hexagonal La3CuSiSe7 (space group No. 173) | r²SCAN+SOC | valence spin splitting: 100 meV | valence spin splitting coefficient α: 0.56 eV Å | conduction spin splitting: 0.00 meV
cubic Cu3AsO4 (space group No. 215) | GW (G₀W₀@HSE06) | quasiparticle weight at valence top: 0.70 | quasiparticle weight at conduction bottom: 0.80
rhombohedral iron chromium oxide FeCrO3 (space group No. 148) | r²SCAN+U | gap slope with pressure: -6.1 meV/GPa | computed gap slope with log volume: 1.34 eV | computed least direct gap slope with log volume: 1.17 eV | log moment slope with log volume: 0.22 | hydrostatic bulk modulus: 221 GPa
orthorhombic Ti-Rh-Cu compound Ti3Rh2Cu (space group No. 65) | r2SCAN meta-GGA | field gradient Vzz (Rh): -1.89 ×10²¹ V/m² | field gradient's asymmetry (Rh): 0.43 | field gradient Vzz (Cu): -2.74 ×10²¹ V/m² | field gradient's asymmetry (Cu): 0.06 | quadrupole coupling size (Cu): 14.6 MHz | highest NQR line (Cu): 7.28 MHz
NaCuPuS3 (space group Cmcm) | r²SCAN shifted to the HSE06 gap | refractive index at 589 nm (along a): 3.47 | refractive index at 589 nm (along b): 2.58 | refractive index at 589 nm (along c): 3.37
Zr2RhCu (space group P21/m) | r2SCAN meta-GGA | resistivity times mean free path along worst axis: 22.2 ×10⁻¹⁶ Ω m²
Y4Ni3In16 (space group P4/mmm) | r2SCAN meta-GGA | field gradient Vzz (Y): 1.96 ×10²¹ V/m² | field gradient's asymmetry (Y): 0.95
trigonal zinc titanium nitride ZnTiN2 (space group No. 156) | r2SCAN meta-GGA | electron density of states mass: 4.8 m_e | effective density of conduction states at 300 K: 2.7e+20 per cm³ | distance to the next conduction band: 1.18 eV | hole mass: 0.51 m_e | hole density of states mass: 1.0 m_e | effective density of valence states at 300 K: 2.7e+19 per cm³
BaRh3In2 (space group P6/mmm) | r2SCAN meta-GGA | nearest neighbours (Rh–In): 2.68 Å | nearest neighbours (Ba–In): 3.43 Å
MgMn4Pd5 (space group Pmmm) | r2SCAN meta-GGA | formation energy: -0.57 eV per atom
ZrMnCuSi2 (space group I-4m2) | r2SCAN meta-GGA | electrons per atom (filled shells, Si 3p): 3.2 | band centre from the Fermi level (filled shells, Si 3p): -4.06 eV
CaLaAuSi3 (space group Fmmm) | r2SCAN meta-GGA | volume: 22.0 Å³ per atom
Mg2In3Ga4 (space group P-1) | r2SCAN meta-GGA | resistivity times mean free path along worst axis: 17.8 ×10⁻¹⁶ Ω m²
tetragonal lanthanum copper gallium germanide La2Cu4Ga3Ge (space group No. 115) | r2SCAN meta-GGA | resistivity times mean free path along worst axis: 26.3 ×10⁻¹⁶ Ω m²
rhombohedral iridium oxide IrO3 (space group No. 167) | r2SCAN meta-GGA | field gradient Vzz (O): -7.83 ×10²¹ V/m² | field gradient's asymmetry (O): 0.91 | quadrupole coupling size (O): 4.84 MHz | highest NQR line (O): 1.30 MHz
tetragonal Y-Rh-Pd compound Y5Rh4Pd (space group No. 123) | r2SCAN meta-GGA | volume: 20.2 Å³ per atom
CePu2PN5 (space group I4/mcm) | r2SCAN meta-GGA | volume: 12.9 Å³ per atom
orthorhombic Rh2SiSb (space group No. 26) | r2SCAN meta-GGA | states at the Fermi level per eV per atom of its element (Rh 4d): 0.16 | states at the Fermi level per eV per atom of its element (Si 3p): 0.12 | states at the Fermi level per eV per atom of its element (Sb 5s): 0.020 | states at the Fermi level per eV per atom of its element (Sb 5p): 0.10
tetragonal palladium copper arsenide Pd6CuAs (space group No. 139) | r2SCAN meta-GGA | interband ε2 (0.5 eV): 82 | interband ε2 (0.75 eV): 54 | interband ε2 (1 eV): 32 | interband ε2 (1.25 eV): 27 | interband ε2 (1.5 eV): 23 | interband ε2 (2 eV): 18
Ca2MgSn5 (space group Pbam) | r2SCAN meta-GGA | electrons per atom (filled shells, Sn 5s): 1.7 | band centre from the Fermi level (filled shells, Sn 5s): -6.93 eV | electrons per atom (filled shells, Sn 5p): 3.0 | band centre from the Fermi level (filled shells, Sn 5p): -2.57 eV
trigonal sodium indium fluoride NaInF4 (space group No. 144) | r2SCAN meta-GGA | electron density of states mass: 0.53 m_e | effective density of conduction states at 300 K: 9.6e+18 per cm³ | distance to the next conduction band: 1.78 eV | hole density of states mass: 24 m_e | effective density of valence states at 300 K: 2.9e+21 per cm³ | distance to the next valence band: 0.00 eV
Li2FeSiO4 (space group P21/c) | r²SCAN+U | nearest neighbours (Si–O): 1.64 Å | nearest neighbours (Li–O): 1.91 Å | nearest neighbours (Fe–O): 1.98 Å
orthorhombic Sc6PS4 (space group No. 63) | r2SCAN meta-GGA | mean Bader basin volume (Sc): 12.1 Å³ | mean Bader basin volume (P): 30.4 Å³ | mean Bader basin volume (S): 24.4 Å³
monoclinic SrV(PO4)2 (space group No. 12) | r²SCAN+U | hole mass (along b): 3.3 m_e | hole mass (at 9° from [10−1]): 41 m_e